formula	symmetry	system	functional	remark	result
the gas-phase reaction AlF3 + H2O → AlF2(OH) + HF	-	-	transition-state theory on PBE0-D3(BJ)	not checked against measurements; the saddle lies below the separated products; the barrier from the reactants' complex may be much higher	log10 of the rate per molecule in s⁻¹ under 100 Pa of the co-reactant (200 °C) 2.4; log10 of the rate per molecule in s⁻¹ under 100 Pa of the co-reactant (300 °C) 2.6; log10 of the rate per molecule in s⁻¹ under 100 Pa of the co-reactant (400 °C) 2.8
amorphous InGaZnO4	-	In atom (bonded to 6 O; 3.51 Å from the defect) at an O vacancy holding one H (charge -1; as H on metal; the missing O was bonded to 1 In, 1 Ga and 2 Zn; nearest metals Ga at 2.0 Å, In at 2.1 Å, Zn at 2.3 Å, Zn at 2.4 Å and In at 3.6 Å)	HSE06 on r2SCAN geometries	such values missed their lab check, which had only other elements; a learned potential made the glass; it may ionize in a larger cell; metals trap two of the electrons, and in HSE06 such forms are almost never as stable as charge +1	quadrupole coupling C_Q of ¹¹⁵In -148 MHz
3C-SiC	F-43m	B on C's site next to N on C's site, in its lowest form at each charge	DD-r2SCAN	not checked against measurements	relaxation volume (charge 0) 2.2 Å³; slope of the formation energy with tensile biaxial strain in the (001) plane (charge 0, minimum over orientations) -47 meV/%; slope of the formation energy with tensile biaxial strain in the (001) plane (charge 0, maximum over orientations) -38 meV/%; slope of the formation energy with tensile strain under uniaxial stress along [110] (charge 0, minimum over orientations) -26 meV/%; slope of the formation energy with tensile strain under uniaxial stress along [110] (charge 0, maximum over orientations) -19 meV/%
single V atom on freestanding pristine monolayer GaSe	-	-	r2SCAN+rVV10	this method missed its lab check	binding energy (at its deepest site, against the free atom, positive if bound) 2.58 eV; energy relative to bulk V (at its deepest site) 2.33 eV
Si in place of Ru at the Σ = 9 (221) symmetric tilt grain boundary (tilt axis [11̄0]) in CsCl-type RuAl	-	substituting on the most open Ru site, one solute atom per 0.80 nm²	r2SCAN	not checked against measurements; the solute relaxes over 1 Å off that site	segregation energy from a substitutional site in bulk RuAl (negative if bound) -0.29 eV
magnesium replacing one aluminum atom in the outermost layer of the (110) surface of IrAl terminated by aluminum and iridium	-	-	RPBE on rescaled rev-vdW-DF2 geometries	the same calculation in rev-vdW-DF2 missed its lab check on pure metals	substitution energy (Mg taken from solid Mg, Al returned to solid Al) 0.60 eV; segregation energy (from the like site 4.4 Å deep, negative if this site is favored) -0.21 eV
uncoated Cu₂O(111) substrate	-	ordered monolayer of the carboxylic acid C13H10O2 (R-COOH → RCOO* + H*, R = biphenyl-4-yl, H* on a surface anion)	BEEF-vdW on rev-vdW-DF2 geometries	not checked against measurements; a non-stoichiometric surface may be more stable; a small difference, which magnifies errors; at one density or more, not every molecule is bonded to the surface; at one density or more, protons moved, so the layer isn't quite the equation's product; at one density or more, includes a rearrangement of the surface	reaction energy per added molecule (on going from 3.23 to 4.84 per nm², negative if favourable) -0.8 eV
OH-terminated m-HfO₂(1̄11) (terminal OH: 2.3 nm⁻², bridging OH: 2.3 nm⁻²)	-	Xe atom (bonded to Hf of the surface) of reacted XeF2 (split into Xe (on Hf) and 2 × F (on Hf)), coverage 0.76 per nm²	r2SCAN on r2SCAN+rVV10 geometries	other products may be lower	Bader charge of Xe (ground state) 0.03 e; Bader charge of Xe (with the core hole, counting its charge) 0.95 e; adsorbate's gain of Bader electrons with the core hole (which overstates the charge transfer) 0.09
bare TiN(100)	-	reaction MoCl5 → MoCl4* + Cl* at a full inhibitor layer of bis(dimethylamino)dimethylsilane (bound by SiMe2(NMe2)2 → SiC4H12N* + C2H6N*; 1.1 per nm²), less one molecule per cell,, 1.78 nm² cell, gas at 10 Pa	transition-state theory on r2SCAN+rVV10	not checked against measurements; with estimated vibrations	Arrhenius activation energy of the reaction from the adsorbed state (400 °C) 0.93 eV; log10 of the prefactor of the reaction from the adsorbed state in s⁻¹ (400 °C) 13.2; log10 of the rate constant of the reaction from the adsorbed state in s⁻¹ (400 °C) 6.3; log10 of the reverse rate constant in s⁻¹ (400 °C) 4.6; log10 of the forward rate per site in s⁻¹, ignoring the reverse reaction (400 °C) 4.1
bare NiSi(010), in the setting Pnma, whose b is the shortest axis	-	surface Ni atom (bonded to 4 Si, and to Ga of the adsorbate; 0.1 Å below the adsorbate-free surface's top heavy atom) beside reacted GaMe3 (split into CH3Ga (on Ni and Si) and 2 × CH3 (on Si)), coverage 0.89 per nm²	RPBE ΔSCF on r2SCAN+rVV10 geometries	its lab check passed, but had no case like this; the thin slab distorts; the surface is metastable, as it has a lower form; its calibration, in a metal, may not carry over; other products may be lower	core-level Ni 2p3/2 binding energy (from the Fermi level, calibrated to one measured line) 853.14 eV
cubic Ta	Im3̄m	in tension along [100], other stresses relaxed	r2SCAN	-	stiffness of the softest long-wavelength acoustic wave (at 15% tensile strain) 13.2 GPa
Ru(0001) surface covered by a quarter monolayer of oxygen on hcp sites in a (2×2) pattern	-	reaction Hf(NEtMe)4 → C12H31HfN4* + H* (by C-H scission, on the surface's metal atoms; Hf(NEtMe)4 = tetrakis(ethylmethylamido)hafnium), 1.01 nm² cell, gas at 10 Pa	transition-state theory on rev-vdW-DF2//r2SCAN+rVV10	this method missed its lab check on sticking probabilities; assumes that the H is carried off; crowded by its periodic images; with estimated vibrations	log10 of the net rate per site in s⁻¹, ignoring competing reactions (150 °C) 4.1; log10 of the net rate per site in s⁻¹, ignoring competing reactions (250 °C) 4.1; log10 of the net rate per site in s⁻¹, ignoring competing reactions (350 °C) 4.0; log10 of the net rate per site in s⁻¹, ignoring competing reactions (450 °C) 4.0
dissociative electron attachment to gas-phase SiHFBr yielding Br⁻ and SiHF	-	-	PBE0-D3(BJ)//ωB97X-D3(BJ)	not checked against measurements	thermochemical threshold energy at 0 K -0.37 eV
(111) surface of silver carrying 3.5 Br per nm² on the terrace	-	etch step *AgBr + *Br → AgBr2(g) (the Ag is an adatom, and takes Br from the terrace), 1.15 nm² cell	r2SCAN+rVV10	another form of the site takes a further ligand with no barrier	zero-point correction to the activation barrier -0.01 eV
SiBr₂Cl₂ adsorbate on Mo₅Si₃(110), Si-terminated	-	-	detailed balance with unit sticking on r2SCAN+rVV10//rev-vdW-DF2	the same calculation in rev-vdW-DF2 missed its lab check on binding energies	log10 of the desorption rate constant in s⁻¹ (200 °C) 12.2; log10 of the desorption rate constant in s⁻¹ (300 °C) 13.0; log10 of the desorption rate constant in s⁻¹ (400 °C) 13.4
Si–O bond-breaking reaction in the etching of SiO₂ by aqueous OH⁻ with N(CH₃)₄⁺, modeled by the Si(OSiH₃)₂(OH)-OSiH₃ cluster	-	3 further explicit waters, etchant at 1 mol/L, its parts already together, associative path	ωB97M-V/C-PCM//B3LYP-D4	this method missed its lab check	Gibbs energy of the reactant complex relative to the separated reactants (25 °C) -31.6 kJ/mol; Gibbs energy of the first transition state relative to the separated reactants (Si-O forms and H transfer, 25 °C) 35.7 kJ/mol; Gibbs energy of the intermediate relative to the separated reactants (adduct, 25 °C) -16.1 kJ/mol; Gibbs energy of the second transition state relative to the separated reactants (Si-O breaks, 25 °C) 7.5 kJ/mol; Gibbs energy of the product complex relative to the separated reactants (25 °C) -25.0 kJ/mol
gas-phase ligand exchange Ni(CH2CHCH2)Cp + AlCl3 → NiCpCl + Al(CH2CHCH2)Cl2	-	-	collision-limit rate theory on CCSD(T)//ωB97X-D3(BJ)	not checked against measurements; no saddle was found, and the real rate may be far lower; a large T1 diagnostic; needs a change of spin, so may be far slower	log10 of an upper bound on the rate constant in cm³ molecule⁻¹ s⁻¹ (100 °C, triplet path, high-pressure limit) -25.0; log10 of an upper bound on the rate constant in cm³ molecule⁻¹ s⁻¹ (200 °C, triplet path, high-pressure limit) -21.4; log10 of an upper bound on the rate constant in cm³ molecule⁻¹ s⁻¹ (300 °C, triplet path, high-pressure limit) -19.0; log10 of an upper bound on the rate constant in cm³ molecule⁻¹ s⁻¹ (400 °C, triplet path, high-pressure limit) -17.4
aqueous [Co(C2H7NO)(H2O)4]²⁺	-	octahedral, quartet, ligand bound by 1 alcohol OH and 1 amine N, protonated at coordinated alcohol O; ligand, in any protonation state: ethanolamine	B3LYP-D4/C-PCM with 12 explicit outer waters	-	mean bond length from Co to the ligand's amine N 2.127 Å; mean bond length from Co to the ligand's alcohol OH 2.172 Å; mean bond length from Co to water 2.158 Å; number of hydrogen bonds donated to the outer waters 10; number of hydrogen bonds accepted from the outer waters 4
electron-impact ion-pair formation from gas-phase AlBrI giving AlI⁺ and Br⁻	-	-	r2SCAN-D4//ωB97X-D3(BJ)	not checked against measurements	thermochemical threshold energy at 0 K 7.94 eV
amorphous Al₂O₃ with 7.2 OH/nm²	-	reaction [C4H9O3P]H* + MoCl5 → [C4H9O3P]MoCl4* + HCl at a full inhibitor layer of butylphosphonic acid (bound by BuPO3H2 + OH* → PC4H10O3* + H2O; 5.4 per nm²), 1.11 nm² cell, gas at 10 Pa	transition-state theory on rev-vdW-DF2//r2SCAN+rVV10	not checked against measurements; a chelated product may be lower; from a constrained structure, not a true saddle; one patch of a glass that a learned potential made; the reference layer relaxed to a lower form; the slab has a lower form; the true top may be higher; with estimated vibrations	log10 of the net rate per site in s⁻¹, ignoring competing reactions (250 °C) -14.8; log10 of the net rate per site in s⁻¹, ignoring competing reactions (400 °C) -12.0; log10 of the net rate per site in s⁻¹, ignoring competing reactions (550 °C) -10.2
an isolated pair of neutral Ne and Sr atoms	-	lowest electronic state found, relative to the separate atoms	scalar-relativistic Hartree-Fock	not checked against measurements	interaction energy (1.8 Å apart) 3.640 eV; interaction energy (2 Å apart) 1.789 eV; interaction energy (2.2 Å apart) 0.972 eV; interaction energy (2.4 Å apart) 0.604 eV; interaction energy (2.6 Å apart) 0.421 eV; interaction energy (2.8 Å apart) 0.314 eV
amorphous mixed oxide of indium, gallium and zinc in the atomic proportions 2:1:1	-	O atom (bonded to 2 In, 1 Ga and 1 Zn; 2.81 Å from the defect) at interstitial H (charge +1; as a hydroxyl; nearest metals In at 2.6 Å, Ga at 2.6 Å, In at 2.6 Å, Ga at 2.6 Å and In at 2.9 Å)	r2SCAN	not checked against measurements; a learned potential made the glass; includes a lasting rearrangement of the glass; without the cell's charged background, about 0.2 eV higher per unit of positive charge; with the core hole its sign may differ	initial-state O 1s binding-energy shift (relative to its element's mean in the defect-free film) 0.23 eV; initial-state O 1s binding-energy shift (relative to the same atom without the defect) -0.14 eV
an extra La atom in amorphous Si3N4	-	mean over cells' lowest sites	DD-PBE0 on r2SCAN geometries	not checked against measurements; a learned potential made the glass; the guest binds to a flaw of the glass in some cells; charge or spin leaves the guest in some cells	transition level above valence band (+1/0) 3.59 eV
zinc-blende GaAs	-	F substituting for As, neutral, F relaxed off the site, like an interstitial beside a vacancy	r2SCAN	-	on-site force constant of F (softest direction) 1.5 eV/Å²; on-site force constant of F (intermediate direction) 2.6 eV/Å²; on-site force constant of F (stiffest direction) 6.6 eV/Å²